Computed values

We ran HISS on NiAs-type ScTe in P63/mmc (+2% uniaxial strain along [1-100], other dimensions held) (remark: doubtful) and found that its mean Fermi velocity is 4.989 10⁵ m/s.
We ran r²SCAN+SOC on LiMgSc2Pt2 in P-1 and found that its volume is 17.7 Å³ per atom.
We ran TASK on AgCdGaSe3 in Cm, #8 and found that its theoretical smallest direct gap is 0.948 eV.
When Si4GeC3 in P-43m, #215 (biaxial ε_∥ = -1.6%, (001) plane) is calculated with r2SCAN, the density of states within about 0.2 eV of the Fermi level is 0.117 states/eV per atom, the energy relative to the unstrained cell is 6.790 meV/atom and the mean in-plane stress, positive in tension is -5.456 GPa.
We ran LDA on hcp Fe in P63/mmc and found that its lowest optical phonon at the zone centre (negative if imaginary) is 255.5 cm⁻¹.
We ran RPA@r²SCAN on Pt7Pd in Fm-3m, #225 and found that its energy of formation is -0.06 eV per atom.
When Ir2Ag3 in R-3m, #166 is calculated with PBEsol, the bulk modulus is 207 GPa.
When ordered InP0.75Sb0.25 in R3m, #160 is calculated with rev-vdW-DF2 (remark: without LO-TO splitting), the top optical phonon is 304 cm⁻¹.
When AlB7P8 in P3m1, #156 is calculated with SCAN (remark: doubtful: it includes the strain energy of another functional's geometry), the energy of formation is -0.37 eV per atom.
We ran HSE06 on ordered Sc0.25Al0.75N in Pm, #6 and found that its theoretical smallest direct gap is 5.065 eV.
When W2Ru in P4/mmm, #123 is calculated with PBEsol, the resistivity times mean free path, ρλ (along c) is 8.302 10⁻¹⁶ Ω m².
We ran PET-OMat-S (machine-learned potential) on AlB2As3 in I-4m2, #119 (5 GPa) and found that its volume is 16.2 Å³ per atom.
When Hf4GeSi in I422 is calculated with SCAN+rVV10 (remark: doubtful: it includes the strain energy of another functional's geometry), the energy of formation is -0.74 eV per atom.
When Ca3SeC3 in Cmmm, #65 is calculated with PBEsol+D4, the mean electron mass is 0.36 electron masses.
When MgSc2Cu in P4/mmm, #123 is calculated with PBEsol, the density is 3.722 g/cm³, the mean distance to the nearest neighbour is 2.872 Å, the lattice constant a is 3.229 Å, the lattice constant c is 7.605 Å and the mean distance from the Cu site to its 8 nearest neighbours is 2.761 Å.
When Ga2AlAs3 in Cmc21 is calculated with GFN1-xTB (tight binding), the volume is 23.2 Å³ per atom.